Simulation summary

At the r2SCAN+rVV10 level, a coherent, periodic (110) multilayer of perovskite-phase SrTiO3 and SrHfO3 (1/3 cation-layer period, stress-free, P21 symmetry) (remark: not checked against measurements) shows a mean bond length of Sr of 2.703 Å, a shortest bond of Sr of 2.506 Å, an effective coordination number of Sr of 8.9, a largest displacement of Sr from its ideal site of 0.24 Å, a mean bond length of Ti of 1.943 Å and a shortest bond of Ti of 1.829 Å.